Simulation summary

Crystal  Space group  Method  Enthalpy of formation [eV atom⁻¹]
YAg$_2$AlH$_8$  I$\bar{4}$  PET-MAD-S 1.6 (machine-learned potential)  0.0